Calculated properties

With r2SCAN+rVV10, we obtain for InMe3 adsorbed on bare Ag(111) (coverage 0.87 per nm², intact) a deformation energy of the surface of 0.01 eV, a deformation energy of the adsorbate of 0.26 eV, an interaction energy of the deformed adsorbate and surface of -1.32 eV and a nonlocal dispersion term of the adsorption energy of -0.52 eV. With r2SCAN+rVV10, we obtain for MoF6 adsorbed on GaN(0001) with NH2 on 3/4 of the top Ga atoms and NH3 on the remaining 1/4 (coverage 0.95 per nm², intact) (remark: the gap nearly closes, so it's sensitive to the cell and method; the slab has an unscreened polarization field) a deformation energy of the surface of 0.03 eV, a deformation energy of the adsorbate of 0.05 eV, an interaction energy of the deformed adsorbate and surface of -0.56 eV and a nonlocal dispersion term of the adsorption energy of -0.21 eV. Calculations on OH adsorbed on fluorinated anatase TiO2(001) with 4.7 terminal F per nm² (coverage 0.78 per nm², intact) with r2SCAN+rVV10 (remark: the real surface's reconstruction is left out) yield a deformation energy of the surface of 2.25 eV, a deformation energy of the adsorbate of 0.00 eV, an interaction energy of the deformed adsorbate and surface of -3.31 eV, a nonlocal dispersion term of the adsorption energy of -0.16 eV, a zero-point energy change on adsorption of 0.13 eV and a highest harmonic wavenumber of the adsorbate of 3706 cm-1. Calculations on Hf(NMe2)4 adsorbed on bare zinc-blende ZnS(110) (coverage 0.82 per nm², intact) with r2SCAN+rVV10 yield a deformation energy of the surface of 0.87 eV, a deformation energy of the adsorbate of 1.15 eV, an interaction energy of the deformed adsorbate and surface of -4.01 eV and a nonlocal dispersion term of the adsorption energy of -0.84 eV. With r2SCAN+rVV10, we obtain for WCl5 on an otherwise clean Pt(111) surface (coverage 0.94 per nm², intact) (remark: the program warned about an electronic state) a deformation energy of the surface of 0.30 eV, a deformation energy of the adsorbate of 2.90 eV, an interaction energy of the deformed adsorbate and surface of -6.15 eV, a nonlocal dispersion term of the adsorption energy of -0.99 eV, a zero-point energy change on adsorption of 0.02 eV and a highest harmonic wavenumber of the adsorbate of 354 cm-1. With r2SCAN+rVV10, we obtain for WF6 on the bare TiC(100) surface (coverage 0.82 per nm², intact) (remark: at best metastable, as a reacted form is lower in r2SCAN+rVV10) a deformation energy of the surface of 0.65 eV, a deformation energy of the adsorbate of 4.05 eV, an interaction energy of the deformed adsorbate and surface of -7.03 eV and a nonlocal dispersion term of the adsorption energy of -0.52 eV. With r2SCAN+rVV10, we obtain for SiH2I2 adsorbed on bare wurtzite ZnO(10-10) (coverage 0.75 per nm², intact) (remark: at best metastable, as a reacted form is lower in r2SCAN+rVV10) a deformation energy of the surface of 0.11 eV, a deformation energy of the adsorbate of 0.03 eV, an interaction energy of the deformed adsorbate and surface of -1.24 eV, a nonlocal dispersion term of the adsorption energy of -0.43 eV, a zero-point energy change on adsorption of 0.01 eV and a highest harmonic wavenumber of the adsorbate of 2286 cm-1. Calculations on GaMe3 adsorbed on bare amorphous HfO2 (coverage 0.84 per nm², intact) with r2SCAN+rVV10 (remark: one small patch, and a learned potential made the glass) yield a deformation energy of the surface of 0.40 eV, a deformation energy of the adsorbate of 0.52 eV, an interaction energy of the deformed adsorbate and surface of -2.74 eV and a nonlocal dispersion term of the adsorption energy of -0.40 eV. With r2SCAN+rVV10, we obtain for InMe3 adsorbed on bare Ge(111), with adatoms and rest atoms (2×2) (coverage 0.60 per nm², intact) (remark: at best metastable, as a reacted form is lower in r2SCAN+rVV10) a deformation energy of the surface of 0.08 eV, a deformation energy of the adsorbate of 0.24 eV, an interaction energy of the deformed adsorbate and surface of -1.27 eV and a nonlocal dispersion term of the adsorption energy of -0.32 eV. With r2SCAN+rVV10, we obtain for nitrogen adatom on a free-standing MoSe2 monolayer (coverage 0.66 per nm²) (remark: at best metastable, as a reacted form is lower in r2SCAN+rVV10) a deformation energy of the surface of 0.66 eV, an interaction energy of the deformed adsorbate and surface of -2.54 eV, a nonlocal dispersion term of the adsorption energy of -0.15 eV, a zero-point energy change on adsorption of 0.11 eV and a highest harmonic wavenumber of the adsorbate of 712 cm-1. With r2SCAN+rVV10, we obtain for acetic acid adsorbed on AlN(0001), with OH on three in four of the top Al atoms and H2O on the rest (coverage 1.00 per nm², intact) (remark: the slab has an unscreened polarization field; the surface is metastable, as it has a lower form; at best metastable, as a reacted form is lower in r2SCAN+rVV10) a deformation energy of the surface of 0.57 eV, a deformation energy of the adsorbate of 0.29 eV, an interaction energy of the deformed adsorbate and surface of -1.79 eV and a nonlocal dispersion term of the adsorption energy of -0.18 eV. Calculations on adsorbed N2H4 on an unsupported WS2 monolayer (coverage 0.72 per nm², intact) with r2SCAN+rVV10 yield a deformation energy of the surface of 0.00 eV, a deformation energy of the adsorbate of 0.00 eV, an interaction energy of the deformed adsorbate and surface of -0.27 eV, a nonlocal dispersion term of the adsorption energy of -0.15 eV, a zero-point energy change on adsorption of 0.02 eV and a highest harmonic wavenumber of the adsorbate of 3544 cm-1. With r2SCAN+rVV10, we obtain for Mo(CO)6 adsorbate on the (110) face of fluorinated rutile SnO2, 4.7 terminal F/nm² and 4.7 bridging F/nm² (coverage 0.78 per nm², intact) (remark: the gap nearly closes, so it's sensitive to the cell and method) a deformation energy of the surface of 0.06 eV, a deformation energy of the adsorbate of 0.03 eV, an interaction energy of the deformed adsorbate and surface of -0.85 eV and a nonlocal dispersion term of the adsorption energy of -0.37 eV. With r2SCAN+rVV10, we obtain for trifluoroacetylacetone (enol) adsorbed on Si(111), with one H on each top Si atom (coverage 0.87 per nm², intact) (remark: at best metastable, as a reacted form is lower in r2SCAN+rVV10) a deformation energy of the surface of 0.00 eV, a deformation energy of the adsorbate of 0.01 eV, an interaction energy of the deformed adsorbate and surface of -0.35 eV and a nonlocal dispersion term of the adsorption energy of -0.28 eV. Calculations on Si2Cl6 on C-type (bixbyite) In2O3(111) after fluorination to 3.4 bridging F per square nanometre (coverage 0.56 per nm², intact) with r2SCAN+rVV10 (remark: at best metastable, as a reacted form is lower in r2SCAN+rVV10; a bond of the surface opens) yield a deformation energy of the surface of 1.62 eV, a deformation energy of the adsorbate of 3.10 eV, an interaction energy of the deformed adsorbate and surface of -6.18 eV and a nonlocal dispersion term of the adsorption energy of -0.66 eV. Calculations on bare 4H-SiC(11-20) with adsorbed ZrCl4 (coverage 0.93 per nm², intact) with r2SCAN+rVV10 yield a deformation energy of the surface of 0.65 eV, a deformation energy of the adsorbate of 1.79 eV, an interaction energy of the deformed adsorbate and surface of -5.53 eV, a nonlocal dispersion term of the adsorption energy of -0.58 eV, a zero-point energy change on adsorption of 0.03 eV and a highest harmonic wavenumber of the adsorbate of 419 cm-1.